When gaseous [ZnEt2]2 is calculated with PBE0-D3(BJ), the r(Zn-C) between the central atom and the ligand is 1.946 Å, the IAO partial charge of the central Zn atom is 1.14 e, the central-atom Zn charge from Bader charge analysis is 0.78 e and the r(M···M) between the two central atoms is 3.017 Å.
When the gas-phase reaction BH2(NEt2) → BH(NEt2) + H is calculated with ωB97M(2)//PBE0-D3(BJ) (remark: not checked against measurements), the bond dissociation enthalpy (BDE) at 298 K is 445.7 kJ/mol.
When an O atom (bonded to 2 In and 2 Zn; to 2 In and 1 Zn without the defect; 3.94 Å from the defect) at an O vacancy (charge +2; the missing O was bonded to 1 In, 1 Ga and 1 Zn; nearest metals Zn at 2.0 Å, Ga at 2.3 Å, In at 2.5 Å, Ga at 3.1 Å and Ga at 3.3 Å) in InGaZnO4 in the amorphous state is calculated with r2SCAN (remark: not checked against measurements; a learned potential made the glass; without the cell's charged background, about 0.2 eV higher per unit of positive charge; with the core hole its sign may differ), the initial-state ΔBE(O 1s) vs. the O mean in the defect-free film is -0.04 eV and the change in the atom's initial-state O 1s binding energy on introducing the defect is 0.54 eV.
When polar orthorhombic (Pca21) HfO2 with Gd on 12.5% of the cation sites, Ce on 6.25% of the cation sites and compensating vacancies on 3.12% of the O sites (stress-free, one quasi-random Hf26Gd4Ce2O62 cell) is calculated with r2SCAN+rVV10 (remark: not checked against measurements; the polar phase is strongly distorted), the lattice parameter a is 5.234 Å, the lattice constant b is 5.120 Å and the c-axis lattice constant is 5.129 Å.
When an isolated Mo⁰–Re⁰ atom pair (putative electronic ground state) is calculated with scalar-relativistic r2SCAN, the splitting between the two lowest-energy electron configurations found (R = 0.9 Å) is 0.37 eV, the splitting between the two lowest-energy electron configurations found (R = 1 Å) is 0.29 eV, the splitting between the two lowest-energy electron configurations found (R = 1.1 Å) is 0.14 eV, the splitting between the two lowest-energy electron configurations found (R = 1.2 Å) is 0.06 eV, the splitting between the two lowest-energy electron configurations found (R = 1.3 Å) is 0.29 eV and the splitting between the two lowest-energy electron configurations found (R = 1.4 Å) is 0.54 eV.
We ran PBE0-D3(BJ)/SMD//B3LYP-D4 on the aqueous-phase reaction of F⁻ with SiH2(OSiH3)–OSiH3 (HSQ cluster model) that breaks the Si–O bond (extra explicit waters: 3, etchant: 1 M, mechanism: associative) (remark: this method missed its lab check; no saddle was found, so a constrained structure stands in for it) and found that its ΔG_TS1 relative to the sum of the isolated reactants (Si–F bond making, T = 25 °C) is 122.6 kJ/mol and its ΔG‡(TS2) with respect to the separated reactants for Si–O bond scission at 25 °C is 68.0 kJ/mol.
When Pd [Fm-3m] (in tension along [110], other stresses relaxed) is calculated with r2SCAN (remark: a lower, probably false magnetic state was set aside; run without spin, though a magnetic state lies lower at the highest stress), the interatomic distance for the most elongated Pd–Pd neighbor pair under 11.2% tensile strain is 3.076 Å and the interatomic distance for the most elongated Pd–Pd neighbor pair under 12.5% tensile strain is 3.110 Å.
We ran ωB97M-V//ωB97X-D3(BJ) on the gas-phase dissociative electron attachment e⁻ + Hf(OMe)4(AsH3) → Hf(OMe)4⁻ + AsH3 (remark: not checked against measurements) and found that its thermochemical threshold at 0 K is 0.84 eV.
When substitutional zinc on the gallium site in wurtzite GaN (net magnetization 1 μB (q = 0), 0 μB (q = -1)) is calculated with HSE06 (remark: such energies were too low in their lab check), the vertical photoluminescence energy for electron capture at charge 0 is 2.42 eV and the E_abs for hole photoemission to the valence band from q = 0 (vertical) is 0.79 eV.
When the surface reaction cyclo[CH2CH2CH2CHCHCH](ads) → chd(ads) + H(ads) on W(110) (chd: 1,3-cyclohexadiene) is calculated with harmonic transition-state theory on r2SCAN+rVV10//rev-vdW-DF2 (remark: the same calculation in rev-vdW-DF2 missed its lab check on barriers), the decadic logarithm of the forward rate coefficient in s⁻¹ at 200 °C is 11.1, the decadic logarithm of the forward rate coefficient in s⁻¹ at 300 °C is 11.5, the decadic logarithm of the forward rate coefficient in s⁻¹ at 400 °C is 11.7 and the log10 of the reverse rate constant in s⁻¹ at 300 °C, per site at unit coverages is 5.0.
When Pd on Si's site in diamond cubic Si [Fd-3m] (net spin 0 μB at charge +2 and 1 μB at charge +1) is calculated with HSE06 + one-dimensional multiphonon theory (remark: such values missed their lab check badly, and real capture can be far faster), the σp(T = 300 K) for direct multiphonon capture of a hole at a defect of charge +1 is 2.1e-16 cm², the σp(T = 150 K) for direct multiphonon capture of a hole at a defect of charge +1 is 6.9e-17 cm², the σp(T = 450 K) for direct multiphonon capture of a hole at a defect of charge +1 is 3e-16 cm², the direct multiphonon rate coefficient for hole capture at T = 300 K into the defect with initial charge q = +1 is 3.2e-09 cm³/s and the apparent activation energy Eσ for hole capture at charge +1, from the cross-section near 300 K is 0.03 eV.
We ran rev-vdW-DF2//r2SCAN+rVV10 on the reaction Hf(NEtMe)4 → Hf(NEtMe)3* + NEtMe* (Hf(NEtMe)4 = tetrakis(ethylmethylamido)hafnium) on Mo(110) (clean surface) (slab cell with a surface area of 1.12 nm²) (remark: not checked against measurements) and found that its reaction energy before product desorption, relative to the separated reactants, with the surface annealed is -3.09 eV.
We ran rev-vdW-DF2 on atomic Cl overlayer on the Al-Co co-terminated (110) face of CoAl (lateral cell area: 0.91 nm²) (remark: not checked against measurements; at best metastable in rev-vdW-DF2) and found that its mean energy of formation per adsorbate from Cl2(g) at 13.2 per nm² is -1.41 eV.
We ran HSE06 on r2SCAN geometries on a Zn atom (bonded to 3 O; to 4 O without the defect; 2.61 Å from the defect) at an O vacancy (charge +2; the missing O was bonded to 2 In and 2 Zn; nearest metals Zn at 2.3 Å, In at 2.5 Å, Zn at 2.6 Å, In at 3.1 Å and In at 3.3 Å) in amorphous 4:2:3 indium-gallium-zinc oxide (remark: such values missed their lab check; a learned potential made the glass) and found that its QCC C_Q for Zn-67 is 55.5 MHz.
When the ionizing electron–Ir(CO)(N2) collision producing Ir(N2) + CO⁺ + 2e in the gas phase is calculated with PBE0-D3(BJ)//ωB97X-D3(BJ) (remark: not checked against measurements), the thermochemical threshold at 0 K is 16.97 eV.
When a-In-Ga-Zn-O (In:Ga:Zn = 2:2:1) containing an Cl_i defect (mean over sites, EF = E_CBM, vs. ½Cl2) is calculated with DD-PBE0 (remark: a learned potential made the glass; not checked against measurements), the formation energy in charge state -1 is -1.04 eV.
When the gas-phase reaction Si(OCH3)3(CH2CH2CH3) + C6H5OH → Si(OCH3)2(OC6H5)(CH2CH2CH3) + CH3OH (second reactant: a molecular model of a phenolic hydroxyl; surface modeled: an oxidised carbon mask, or a resist) is calculated with ωB97M-V//ωB97X-D3(BJ) (remark: not checked against measurements), the molar reaction enthalpy ΔrH at T = 298 K is -2.6 kJ/mol, the Gibbs free energy of the products relative to the reactants at 100 °C and 1 bar is 6.5 kJ/mol, the Gibbs free energy of the products relative to the reactants at 200 °C and 1 bar is 9.3 kJ/mol, the Gibbs free energy of the products relative to the reactants at 300 °C and 1 bar is 12.0 kJ/mol and the Gibbs free energy of the products relative to the reactants at 400 °C and 1 bar is 14.8 kJ/mol.
When CH3CHC on the mixed aluminum/scandium-terminated Al3Sc (111) surface is calculated with r2SCAN+rVV10//rev-vdW-DF2 (remark: the same calculation in rev-vdW-DF2 missed its lab check), the formation energy ΔEf with respect to gaseous CH4 and H2 is 3.01 eV.
When the reaction Si-OH + HCl → Si-Cl + H2O of one molecule with one Si-OH bond in amorphous Si36O75H6 cell representing SiO2 with one OH per six silicon atoms (single site chosen for a low-energy product: bond length 1.62 Å, Si under attack bound to 4 O, departing O bound to 1 H and 1 Si with a bond angle of 124°) is calculated with transition-state theory on r2SCAN+rVV10 (remark: not checked against measurements; the glass is a bond-switching model; no tunnelling or back reaction), the pre-exponential factor including the ZPE term at 900 °C (log10 of the value in s⁻¹) is 11.9.
We ran r2SCAN+rVV10 on the removal of one surface atom as AlCl(g) on initially bare Al(111), after adsorbing 10.9 Cl per nm² (0.83 nm² cell) (remark: not checked against measurements; a rebuilt layer, which a real surface needn't reach; an upper bound) and found that its removal energy at the easiest site found, with any ligands taken from the surface is 2.43 eV.
When CHNH adsorbed on C49 TiSi2(021) with Si termination (a < c < b setting) is calculated with rev-vdW-DF2, the nearest surface Si distance from adsorbate C is 1.87 Å, the nearest surface Ti distance from adsorbate N is 2.14 Å, the C–H bond distance in the adsorbate is 1.10 Å, the C–N bond distance in the adsorbate is 1.30 Å and the N–H bond distance in the adsorbate is 1.03 Å.
We ran ωB97M-V//ωB97X-D3(BJ) on gaseous ZrCp(OH)⁻ (quartet, anion of: (cyclopentadienyl)(hydroxo)zirconium) (remark: a ground state's spin is unsure) and found that its doublet–quartet electronic energy gap (ED − EQ) is -0.18 eV.
When HfBr4 adsorbed on TiN(111) with a full monolayer of O at the next N lattice sites and 1/3 ML H bonded to the O (adsorbed as the whole molecule, 1.08 per square nanometre) is calculated with vdW-DF2 (remark: not checked against measurements; an idealized termination), the adsorbate binding energy Eb (more negative = stronger binding) is -0.87 eV.
We ran DD-RSH-CAM on Bi on Zr's site in ZrSiO4 [I41/amd] (remark: a charge may not be stable; this method missed its lab check on levels) and found that its zero-phonon line for electron capture in charge state 0 is 5.21 eV, its lattice relaxation energy for electron capture by the 0 charge state is 1.09 eV, its mean phonon energy Eph for capture of an electron by the 0 charge state is 92 meV, its lower limit on the Huang–Rhys factor for electron capture by a center of charge 0 is 11.9, its classical CC-diagram barrier to nonradiative electron trapping by a defect of charge 0 is 3.87 eV and its PL peak position for radiative electron capture by the 0 charge state is 4.11 eV.